First-principles data

Crystal  Symmetry  Case  Functional  Remark  Emission width at 0 K (electron capture at charge +2) [eV]  Emission width at 0 K (hole capture at charge +1) [eV]
o-HfO$_{2}$  Pca2$_{1}$, orthorhombic  O-site vacancy ($\mathrm{V_{O}}$), O sublattice position coordinated by 4 Hf atoms, mean separation 2.18 Å, total spin magnetization 0 μB (charge state +2), 1 μB (charge state +1), metastable state of the +1 defect  DD-r²SCAN  such values missed their lab check  0.49  0.49